First-principles data

r²SCAN gives MgIr<sub>2</sub>Si<sub>2</sub> (I4/mmm) a theoretical fundamental gap including spin–orbit effects of 0.00 eV. r²SCAN predicts that Ir2PdZn8 (Cmmm) has a theoretical fundamental gap including spin–orbit effects of 0.00 eV. r2SCAN+U predicts that Ca<sub>2</sub>FeIrO<sub>6</sub> (C2/m) has a theoretical fundamental gap including spin–orbit effects of 0.00 eV. HSE predicts that Sr<sub>5</sub>Ir<sub>6</sub>O<sub>18</sub> (Im-3) has a theoretical fundamental gap including spin–orbit effects of 0.00 eV. r²SCAN predicts that HfZr3N (Pm-3m) has a theoretical fundamental gap including spin–orbit effects of 0.00 eV. HSE gives Ca<sub>2</sub>InSbAs (P2<sub>1</sub>/m) a theoretical fundamental gap including spin–orbit effects of 0.00 eV. r²SCAN predicts that CaMg2Au8 (C2/m) has a theoretical fundamental gap including spin–orbit effects of 0.00 eV. r²SCAN predicts that Ca<sub>2</sub>Ir<sub>2</sub>Zn (C2/c) has a theoretical fundamental gap including spin–orbit effects of 0.00 eV. r²SCAN gives FeAuAl2 (P4/mmm) a theoretical fundamental gap including spin–orbit effects of 0.00 eV. r²SCAN predicts that Ag<sub>2</sub>Au<sub>8</sub>Al<sub>3</sub> (Cmmm) has a theoretical fundamental gap including spin–orbit effects of 0.00 eV. r²SCAN predicts that HoNiSn (P-62m) (remark: 4f levels left out) has a theoretical fundamental gap including spin–orbit effects of 0.00 eV. HSE predicts that Cs2Y2Bi2S (I4/mmm) has a theoretical fundamental gap including spin–orbit effects of 0.00 eV. r²SCAN gives AuIn<sub>7</sub> (Fm-3m) a theoretical fundamental gap including spin–orbit effects of 0.00 eV. HSE predicts that LaThVN<sub>4</sub> (Cmcm) has a theoretical fundamental gap including spin–orbit effects of 0.00 eV. HSE gives CuInTiTe<sub>3</sub> (P2<sub>1</sub>/m) a theoretical fundamental gap including spin–orbit effects of 0.05 eV. r²SCAN gives ordered Sr<sub>0.5</sub>Ca<sub>0.5</sub>Au (P4/mmm) a theoretical fundamental gap including spin–orbit effects of 0.00 eV. r²SCAN gives HfPd<sub>5</sub>Zn<sub>4</sub> (P4/mmm) a theoretical fundamental gap including spin–orbit effects of 0.00 eV. r2SCAN+rVV10 gives SrPtSb (P6<sub>3</sub>/mmc) a theoretical fundamental gap including spin–orbit effects of 0.00 eV. r2SCAN+rVV10 gives K2CdU2Se6 (C2/m) a theoretical fundamental gap including spin–orbit effects of 0.10 eV. HSE predicts that PdPt<sub>4</sub>Te<sub>8</sub> (R-3m) has a theoretical fundamental gap including spin–orbit effects of 0.00 eV. r²SCAN predicts that Mg<sub>2</sub>Ir<sub>5</sub>ZnP<sub>2</sub> (P4/mbm) has a theoretical fundamental gap including spin–orbit effects of 0.00 eV. r²SCAN gives Mo2MnSnN (P4/mmm) a theoretical fundamental gap including spin–orbit effects of 0.00 eV. r²SCAN gives Sr<sub>3</sub>Pd<sub>2</sub>Au<sub>9</sub> (Immm) a theoretical fundamental gap including spin–orbit effects of 0.00 eV. HSE gives Rb4YAc3O8 (R-3m) a theoretical fundamental gap including spin–orbit effects of 3.89 eV.